HSE06 run on KCdBiCl6 (P312), (11-20) surface, 10.4 Å film finished: electron affinity = 3.4 eV
PBEsol run on In4GaAs2Sb3 (Imm2), (010) surface, 8.9 Å film finished: electron affinity = 4.3 eV
HSE06 run on RbMgRhCl6 (11-20) surface (P312, No. 149), slab thickness = 12.5 Å finished: electron affinity = 5.2 eV
PBEsol run on Rb2TeSe2 (Cmc21), (110) surface, 12.7 Å film finished: electron affinity = 3.0 eV
r²SCAN run on Cs2NaVO4 (010) surface (P21/m, No. 11), slab thickness = 9.2 Å finished: electron affinity = 1.3 eV
HSE06 run on Zr2TiPdTe8, atomically thin sheet finished: electron affinity = 4.6 eV
PBEsol run on Ca6SeTe5 (010) surface (C2/m, No. 12), slab thickness = 19.8 Å finished: electron affinity = 3.2 eV
PBEsol run on InAl2PSb2 (11-20) surface (P3m1, No. 156), slab thickness = 4.3 Å finished: electron affinity = 3.7 eV
MVS run on Mg2ZnTe3 (010) surface (Cc, No. 9), slab thickness = 13.4 Å finished: electron affinity = 3.1 eV
r2SCAN+rVV10 run on CaSb2F12 (P-1), sheet, 1 layer finished: electron affinity = 5.1 eV
r²SCAN run on LiGaPb2O6 (P-31m), (10-10) surface, 9.3 Å film finished: electron affinity = 5.7 eV
HISS run on HgZn4SeTe4 (010) surface (Cm, No. 8), slab thickness = 4.3 Å finished: electron affinity = 3.0 eV
r²SCAN run on TiSiC2 (11-20) surface (P3m1, No. 156), slab thickness = 6.5 Å finished: electron affinity = 3.3 eV
LDA run on Al3As2Sb (010) surface (Pmn21, No. 31), slab thickness = 12.4 Å finished: electron affinity = 4.4 eV
vdW-DF3-opt1 run on BaCu2S2 (Pnma), (001) surface, 20.4 Å film finished: electron affinity = 2.3 eV
HISS run on Ga2Al2NP3 (11-20) surface (R3m, No. 160), slab thickness = 3.7 Å finished: electron affinity = 3.2 eV
sX-LDA run on Sr2SiF8 (001) surface (C2/m, No. 12), slab thickness = 13.1 Å finished: electron affinity = 0.6 eV
r²SCAN run on cobalt(II) antimonate (10-11) surface (P-31m, No. 162), slab thickness = 9.4 Å (remark: not the ground state) finished: electron affinity = 5.6 eV
SCAN+rVV10 run on RbKC2 (Pnma), (010) surface, 8.6 Å film finished: electron affinity = 0.6 eV
vdW-DF-C09 run on Cs2Po5 (001) surface (C2/m, No. 12), slab thickness = 10.6 Å finished: electron affinity = 2.8 eV
HSE12s run on RbKCaH4 (100) surface (I4mm, No. 107), slab thickness = 4.4 Å finished: electron affinity = 0.7 eV
LDA run on Sb6SSe3Te5 (Cm, No. 8), atomically thin sheet, 1L (remark: doubtful) finished: electron affinity = 4.7 eV
vdW-DF-C09 run on Cs2CaClI3 (Immm), (010) surface, 15.1 Å film finished: electron affinity = 1.4 eV
r²SCAN run on Mg2VBr6 (C2/m, No. 12), atomically thin sheet, 2 monolayers finished: electron affinity = 3.0 eV